First-principles data

crystal & symmetry & case & functional & result \\
\hline
Cd3Zn2Se2Te3 & R3m, #160 & +0.75% (0001) biaxial strain & PET-OMat-S (machine-learned potential) & lowest q = 0 optical phonon frequency ν_opt (minus sign if imaginary) 23.31 cm-1 \\
Mg3BN3 & P63/m, #176 & - & MACE-MPA-0 (machine-learned potential) & lowest q = 0 optical phonon frequency ν_opt (minus sign if imaginary) 210.8 cm-1 \\
In4NPAs2 & Amm2 & - & DFT (PBEsol) & lowest q = 0 optical phonon frequency ν_opt (minus sign if imaginary) 43.09 cm-1 \\
rock-salt InN & Fm-3m, #225 & under uniaxial strain of -1.5% in the [110] direction & GFN1-xTB (tight binding) & lowest q = 0 optical phonon frequency ν_opt (minus sign if imaginary) 251.5 cm-1 \\
Y4FeRuNi2 & I4/mmm, #139 & -2.25% (110) biaxial strain & DFT (PBEsol) & lowest q = 0 optical phonon frequency ν_opt (minus sign if imaginary) 85.75 cm-1 \\
A15 Cr3Si & - & -3.6% (110) biaxial strain & hybrid DFT (HSE06) & lowest q = 0 optical phonon frequency ν_opt (minus sign if imaginary) 226.0 cm-1 \\
Sc2InAlN4 & R-3m, #166 & -1.5% (0001) biaxial strain & DFT (r2SCAN) & lowest q = 0 optical phonon frequency ν_opt (minus sign if imaginary) 124.5 cm-1; isotropic average of the lattice thermal conductivity tensor at 300 K 12.37 W/(m K); phonon thermal conductivity perpendicular to the c-axis at 300 K 14.71 W/(m K); κL,c(300 K) 7.680 W/(m K); Tr(κL)/3 at 300 K with zero isotopic mass variance 12.38 W/(m K) \\
CaBiS2Br & C2/m, #12 & - & DFT (PBEsol) & lowest q = 0 optical phonon frequency ν_opt (minus sign if imaginary) 33.24 cm-1; mean high-frequency relative permittivity 6.517; n_avg (long-wavelength limit, mean over directions) 2.553 \\